Simulation summary

PBEsol predicts that Sc5C (R-3m) has a density of states within about 0.2 eV of the Fermi energy of 1.375 states/eV per atom, a Voigt–Reuss–Hill shear modulus of 32.05 GPa, a Hill-averaged Young's modulus of 82.75 GPa, a C11 of 135.4 GPa, a C12 of 49.81 GPa and a C13 of 26.49 GPa.

r2SCAN predicts that a (101̄0)-oriented surface of RhCo₃Pt₂ (P3̄m1) (4.6 Å film) has a density of states within about 0.2 eV of the Fermi energy of 0.981 states/eV per atom, a spin polarization near the Fermi level of -65.19 % and a largest local magnetic moment (spin contribution) of 2.182 μ_B.

HSE06 gives the (100) surface of WRu4Al3 (I4/mmm) (10.6 Å film) a density of states within about 0.2 eV of the Fermi energy of 0.314 states/eV per atom.

r2SCAN gives a (100)-oriented surface of V₅Si (Cmmm) (4.1 Å film) a density of states within about 0.2 eV of the Fermi energy of 1.228 states/eV per atom.

LDA predicts that a (110)-oriented surface of Pd₃NiCu₂ (P4/mmm) (8.3 Å film) has a density of states within about 0.2 eV of the Fermi energy of 1.056 states/eV per atom, a spin polarization near the Fermi level of -56.11 % and a largest local magnetic moment (spin contribution) of 0.853 μ_B.

r2SCAN predicts that the (100) surface of V5Ru2Fe (I4/mmm) (8.3 Å film) has a density of states within about 0.2 eV of the Fermi energy of 0.967 states/eV per atom.

HISS gives a (100)-oriented surface of SrRh₂Sn₂ (I4/mmm) (4.4 Å film) (remark: doubtful) a density of states within about 0.2 eV of the Fermi energy of 0.514 states/eV per atom.

HSE06 gives Ru₂CoNi₃ (P3m1) a density of states within about 0.2 eV of the Fermi energy of 0.363 states/eV per atom, a spin polarization near the Fermi level of 1.85 % and a largest local magnetic moment (spin contribution) of 2.157 μ_B.

r2SCAN+rVV10 predicts that ZrNiSi (I4/mmm) has a density of states within about 0.2 eV of the Fermi energy of 0.641 states/eV per atom.

r2SCAN gives a (110)-oriented surface of RuPdZnGa (F4̄3m) (4.2 Å film) a density of states within about 0.2 eV of the Fermi energy of 0.800 states/eV per atom.

MS1 predicts that Zr₂SeTe₃ (Pm) has a density of states within about 0.2 eV of the Fermi energy of 0.185 states/eV per atom.

r2SCAN gives a (100)-oriented surface of TiTa₂Si₂ (P4/mbm) (9.9 Å film) a density of states within about 0.2 eV of the Fermi energy of 0.682 states/eV per atom.

HSE06 gives a (010)-oriented surface of aluminium antimonide (Cm) (8.0 Å film) (remark: doubtful) a density of states within about 0.2 eV of the Fermi energy of 0.120 states/eV per atom.

AM05 gives a (010)-oriented surface of Ta₃W₂Mo (Cmmm) (20.3 Å film) a density of states within about 0.2 eV of the Fermi energy of 0.772 states/eV per atom.

r2SCAN predicts that a (101̄0)-oriented surface of Ca₂Zn₃Al (P6₃/mmc) (14.5 Å film) (remark: doubtful) has a density of states within about 0.2 eV of the Fermi energy of 0.334 states/eV per atom.

HSE06 gives the (100) surface of TaW4Mo4 (I4/mmm) (18.9 Å film) a density of states within about 0.2 eV of the Fermi energy of 0.500 states/eV per atom.

r2SCAN gives a (101)-oriented surface of WMo₄Si₃ (I4/mcm) (10.9 Å film) a density of states within about 0.2 eV of the Fermi energy of 0.695 states/eV per atom.

HSE12s gives a (100)-oriented surface of TiRh₂ (Pnma) (10.5 Å film) a density of states within about 0.2 eV of the Fermi energy of 0.483 states/eV per atom.

LDA predicts that TaPt (P4/nmm) has a density of states within about 0.2 eV of the Fermi energy of 0.492 states/eV per atom and a mean magnitude of the group velocity on the Fermi surface of 5.083 10⁵ m/s.

r2SCAN gives a (110) film of SnAs (about 12 Å thick, with Ge for the outermost Sn) (remark: doubtful) a density of states within about 0.2 eV of the Fermi energy of 0.349 states/eV per atom.

vdW-DF-cx predicts that a (010)-oriented surface of MoRuAl₄ (Cmmm) (4.2 Å film) has a density of states within about 0.2 eV of the Fermi energy of 0.164 states/eV per atom.

r2SCAN gives a (110)-oriented surface of MgTm (Pm3̄m) (5.4 Å film) a density of states within about 0.2 eV of the Fermi energy of 1.898 states/eV per atom, a spin polarization near the Fermi level of -62.28 % and a largest local magnetic moment (spin contribution) of 1.451 μ_B.

PBEsol predicts that a (112̄0)-oriented surface of BaSrPt (P3m1) (6.6 Å film) has a density of states within about 0.2 eV of the Fermi energy of 0.433 states/eV per atom.

r2SCAN gives a (001)-oriented surface of W₄MoSi₁₀ (C2/m) (14.8 Å film) a density of states within about 0.2 eV of the Fermi energy of 0.337 states/eV per atom.

r2SCAN predicts that a (010)-oriented surface of TiNbAl₆ (C2/m) (9.5 Å film) has a density of states within about 0.2 eV of the Fermi energy of 0.542 states/eV per atom.

HSEsol predicts that SrRhZnIn (R3m) has a density of states within about 0.2 eV of the Fermi energy of 0.563 states/eV per atom and a mean magnitude of the group velocity on the Fermi surface of 4.303 10⁵ m/s.

r2SCAN gives a (100)-oriented surface of Mo₂Sb₃ (C2/m) (17.8 Å film) a density of states within about 0.2 eV of the Fermi energy of 0.420 states/eV per atom.

rev-vdW-DF2 gives a sheet of TiVSnS6 (R3) (1 layer) a density of states within about 0.2 eV of the Fermi energy of 0.304 states/eV per atom.

HSE06 predicts that a (001)-oriented surface of Au₂Cu (I4/mmm) (22.9 Å film) (remark: doubtful) has a density of states within about 0.2 eV of the Fermi energy of 0.249 states/eV per atom.

r2SCAN gives a (101̄1)-oriented surface of Fr₂BiF₆ (P3̄m1) (7.6 Å film) (remark: doubtful: the average over energy may be far from the value at the Fermi level itself, and can even change the other way) a density of states within about 0.2 eV of the Fermi energy of 0.575 states/eV per atom.

HSE06 gives BaHfAu₂Ga₂ (P6̄m2) a density of states within about 0.2 eV of the Fermi energy of 0.388 states/eV per atom.

r2SCAN+D3(BJ) gives Pd₄Au₃Al (I4/mmm) a density of states within about 0.2 eV of the Fermi energy of 0.191 states/eV per atom.